Computed values

At the HSE level, a C atom (bonded to 4 Si at 1.86 to 1.93 Å; 3.7 Å from the defect's centre; 3.8 Å into the 4H-SiC from the interface) at interstitial H (charge -1; 6.8 Å into the 4H-SiC from the interface) in a stack of nitrided SiO2 layer on (11-20)-oriented 4H-SiC (remark: one small model of the interface) shows a ground-state intrinsic atomic orbital charge q_IAO of C of -1.08 e.